interstitial H near the interface of monoclinic HfO2(001) on amorphous SiO2, 0.6 Å into the monoclinic HfO2 from interface 2, bonded to 1 O at charge +2, bonded to 1 Hf + 1 Si at charge -1 | HSE (remark: one site in one model; its depth differs with its charge; this method missed its lab check) | (+1/-1) charge transition level above the VBM of monoclinic HfO2 4.19 eV | ε(+1/-1) below the conduction band minimum of monoclinic HfO2 1.49 eV | E(+1/-1) − EV, with EV of amorphous SiO2 4.81 eV | CTL (+1/-1) depth below the a-SiO2 CBM 2.67 eV